Sr2RuNbO6 [I4/m] (under biaxial strain of -1.5% in the (001) plane) was studied in optB88-vdW, where its density of states within about 0.2 eV of the Fermi level equals 0.353 states/eV per atom, its spin polarisation near the Fermi level equals -75.71 % and its largest spin moment on one atom equals 0.686 μB.
Ba2RuTaO6 [Fm-3m] was studied in r2SCAN+rVV10, where its density of states within about 0.2 eV of the Fermi level equals 0.340 states/eV per atom, its spin polarisation near the Fermi level equals -99.87 % and its largest spin moment on one atom equals 0.768 μB.
Within PBEsol, VWCrN3 [P3m1] (lattice parameters set to TaWCrN3 values) is found to have a density of states within about 0.2 eV of the Fermi level of 0.709 states/eV per atom, a spin polarisation near the Fermi level of 35.65 % and a largest spin moment on one atom of 0.909 μB.
Ni2Al5 [R-3m] (under biaxial strain of -0.8% in the (0001) plane) was studied in LAK, where its density of states within about 0.2 eV of the Fermi level equals 0.328 states/eV per atom.
ZrSiN2 [P4/mmm] was studied in PBEsol, where its density of states within about 0.2 eV of the Fermi level equals 0.418 states/eV per atom and its mean Fermi velocity equals 7.169 10⁵ m/s.
BaZrIn6 [P4/mmm] (uniaxial strain ε = +1% along [001]) was studied in revPBE, where its density of states within about 0.2 eV of the Fermi level equals 0.544 states/eV per atom, its energy relative to the unstrained cell equals 0.393 meV/atom and its uniaxial stress, positive in tension equals 0.486 GPa.
Within r2SCAN, FePtPdNi [Pmmm] (pressure: 16 GPa) is found to have a density of states within about 0.2 eV of the Fermi level of 0.609 states/eV per atom, a mean Fermi velocity of 3.940 10⁵ m/s, a spin polarisation near the Fermi level of -55.99 % and a largest spin moment on one atom of 3.379 μB.
Mn3RhN [Pm-3m] (pressure: 6 GPa) was studied in LDA, where its density of states within about 0.2 eV of the Fermi level equals 1.198 states/eV per atom.
HfMoN2 [P-6m2] ([11-20], [1-100] shear strain component = +1.5%) was studied in PBEsol, where its density of states within about 0.2 eV of the Fermi level equals 0.427 states/eV per atom, its mean Fermi velocity equals 4.885 10⁵ m/s and its shear stress equals 0.602 GPa.
Within PBEsol, Ta2Mo3Co3 [Amm2] is found to have a density of states within about 0.2 eV of the Fermi level of 1.281 states/eV per atom.
Within LDA, NiSi (nickel monosilicide) [Pmmn] (uniaxial strain ε = +1.2% along [010]) is found to have a density of states within about 0.2 eV of the Fermi level of 0.271 states/eV per atom and a mean Fermi velocity of 5.805 10⁵ m/s.
Within MS2, Mn2CO [P-6m2] (remark: doubtful) is found to have a density of states within about 0.2 eV of the Fermi level of 0.151 states/eV per atom and a spin polarisation near the Fermi level of -18.87 %.
Within LDA, MoReSe4 [P-6m2] is found to have a density of states within about 0.2 eV of the Fermi level of 0.615 states/eV per atom.
Bi2TiAlO6 [Amm2] (-2% uniaxial strain along [010]) was studied in PBEsol, where its density of states within about 0.2 eV of the Fermi level equals 0.361 states/eV per atom, its spin polarisation near the Fermi level equals 38.63 %, its largest spin moment on one atom equals 0.369 μB, its energy relative to the unstrained cell equals 3.177 meV/atom and its uniaxial stress, positive in tension equals -4.159 GPa.
Within LAK, TaAl [Pm-3m] is found to have a density of states within about 0.2 eV of the Fermi level of 0.866 states/eV per atom and a mean Fermi velocity of 4.825 10⁵ m/s.
Within LDA, half-Heusler MgNiBi [F-43m] is found to have a density of states within about 0.2 eV of the Fermi level of 0.487 states/eV per atom and a mean Fermi velocity of 6.543 10⁵ m/s.
Within rSCAN, MnTiPSb [P3m1] (at 2 GPa) is found to have a density of states within about 0.2 eV of the Fermi level of 0.440 states/eV per atom, a mean Fermi velocity of 3.549 10⁵ m/s, a spin polarisation near the Fermi level of -1.33 % and a largest spin moment on one atom of 3.032 μB.
Within PBEsol, a freestanding sheet of TiSTe (uniaxial strain of -0.75% in the sheet plane, transverse to the shortest primitive vector) is found to have a density of states within about 0.2 eV of the Fermi level of 0.317 states/eV per atom, an energy relative to the unstrained cell of 0.570 meV/atom and a uniaxial stress, positive in tension of -0.458 N/m.
Within vdW-DF, Si3CGe2 [P3m1] (-1.5% biaxial strain in the (10-10) plane, other dimensions held) is found to have a density of states within about 0.2 eV of the Fermi level of 0.110 states/eV per atom.
Within PBE+U, BaCuPbO4 [I4mm] (+2.25% biaxial strain in the (100) plane) is found to have a density of states within about 0.2 eV of the Fermi level of 0.431 states/eV per atom.
Within WC, CoNiAu2Sn4 [C2/m] is found to have a density of states within about 0.2 eV of the Fermi level of 0.544 states/eV per atom, a shear modulus (Hill average) of 42.89 GPa, a Young's modulus (Hill average) of 115.0 GPa, a Poisson's ratio (Hill average) of 0.341, a longitudinal speed of sound in a polycrystal of 4.098 km/s and a transverse speed of sound in a polycrystal of 2.014 km/s.
Within r2SCAN, L21 MnNi2Si is found to have a density of states within about 0.2 eV of the Fermi level of 0.518 states/eV per atom, a mean Fermi velocity of 5.194 10⁵ m/s, a spin polarisation near the Fermi level of -25.46 % and a largest spin moment on one atom of 3.677 μB.
Within LDA, PbSi5 [P3m1] (-2.4% uniaxial strain along [0001]) is found to have a density of states within about 0.2 eV of the Fermi level of 0.144 states/eV per atom.
Within PBEsol, AgCu2Sn [Pmn21] (under biaxial strain of -1% in the (001) plane) is found to have a density of states within about 0.2 eV of the Fermi level of 0.282 states/eV per atom and a mean in-plane stress, positive in tension of -1.420 GPa.